We ran r²SCAN on Ca3SiO [Imma, no. 74] (-2.4% axial strain in the [010] direction) and found that its longest Ca bond length in the first coordination shell is 2.367 Å and its average transverse strain is 0.454 %. We ran PET-OMat-S (machine-learned potential) on AgCu3Ga2 [P3m1, no. 156] and found that its elastic stiffness coefficient c44 is 21.17 GPa, its VRH Poisson's ratio is 0.399, its polycrystalline longitudinal elastic wave velocity vl is 3.878 km/s, its shear sound speed (polycrystalline) is 1.593 km/s and its θD from the mean sound velocity is 220.1 K. We ran PBEsol on HSE06 bands+SOC on ZnAlPS [R3m, no. 160] (+2% equibiaxial strain in (10-10)) (remark: doubtful) and found that its isotropic average of the electron mobility at T = 300 K is 200.0 cm²/Vs, its average electron mobility μe parallel to the strain plane at 300 K is 217.8 cm²/Vs, its out-of-plane component of the electron mobility μn under in-plane strain (300 K) is 164.4 cm²/Vs, its Tr(μh)/3 at T = 300 K is 90.92 cm²/Vs, its hole mobility at 300 K averaged over directions in the strained plane is 43.80 cm²/Vs and its hole mobility perpendicular to the strained plane at 300 K is 185.2 cm²/Vs. When Au3In [Pmmn] is calculated with HSE12s, the calculated band gap Eg is 0.00 eV.